Ta2MoCo9 (space group R3m, no. 160) | EAM (force field) (remark: without LO-TO splitting) | top optical phonon: 296 cm⁻¹
ZrWSe2Te2 (space group P2/m, no. 10) | PBEsol (remark: without LO-TO splitting) | top optical phonon: 256 cm⁻¹
Cd4S2SeTe (space group Pm, no. 6) | Stillinger-Weber (force field) (remark: without LO-TO splitting) | top optical phonon: 355 cm⁻¹
LiFeN (space group P63mc), -1.5% uniaxial strain along [0001] | vdW-DF-C09 (remark: without LO-TO splitting) | top optical phonon: 732 cm⁻¹
NaNbS2 (space group P63/mmc, no. 194), biaxially strained by -3.6% in the (10-10) plane, cell otherwise fixed | PBE (remark: without LO-TO splitting) | top optical phonon: 432 cm⁻¹
GaAlPSb (space group Pmm2, no. 25), -2% (010) biaxial strain | PET-OMat-S+D3(BJ) (machine-learned potential) (remark: without LO-TO splitting) | top optical phonon: 414 cm⁻¹
SnTi3CGe3 (space group Cm, no. 8) | SevenNet-0 (machine-learned potential) (remark: doubtful: it relaxed to a cell whose proportions differ from the given one's by over 8%; without LO-TO splitting) | top optical phonon: 594 cm⁻¹
LiAuO (space group I4/mmm) | MACE-MPA-0+D3(BJ) (machine-learned potential) (remark: without LO-TO splitting) | top optical phonon: 628 cm⁻¹
YAg2P2 (space group I4/mmm, no. 139) | r2SCAN (remark: without LO-TO splitting) | top optical phonon: 282 cm⁻¹
YSc (space group P-6m2, no. 187), -2.4% (0001) biaxial strain | PBEsol (remark: without LO-TO splitting) | top optical phonon: 180 cm⁻¹
BSb, atomically thin sheet, in-plane ε_xx = ε_yy = +2% | PBEsol (remark: without LO-TO splitting) | top optical phonon: 662 cm⁻¹
BaCaTi2O6 (space group Fm-3m, no. 225), biaxially strained by +3% in the (110) plane, cell otherwise fixed | PET-OMAD-S (machine-learned potential) (remark: without LO-TO splitting) | top optical phonon: 733 cm⁻¹
TaMoSe4, atomically thin sheet, -3% in-plane uniaxial strain perpendicular to the shortest lattice vector | PBE (remark: without LO-TO splitting) | top optical phonon: 310 cm⁻¹
AlB4N5 (space group R3m, no. 160) | PET-MAD-S 1.6 (machine-learned potential) (remark: without LO-TO splitting) | top optical phonon: 1244 cm⁻¹
B2 YZn, -1% (111) biaxial strain | LDA (remark: without LO-TO splitting) | top optical phonon: 159 cm⁻¹
VW4C5 (space group P-6m2, no. 187) | MACE-MPA-0 (machine-learned potential) (remark: without LO-TO splitting) | top optical phonon: 659 cm⁻¹